Computed values

monoclinic CoGe, +1.2% biaxial strain in the (001) plane by PET-OMAD-S (machine-learned potential) -> strain energy per atom 3.580 meV per atom, direction-averaged in-plane stress σ_ip (positive for tension) 3.607 GPa
Sn2SbTaO6 [P4/mmm], at 8 GPa by DFT (PBEsol) -> mean atomic volume 13.4 A^3/atom
B2 NiMn by WC -> formation energy from the elements 0.02 eV per atom
MnZrO3 (manganese zirconium oxide) [R3c], -1% biaxial strain in the (0001) plane by r2SCAN meta-GGA -> magnetic moment 0.00 μB/atom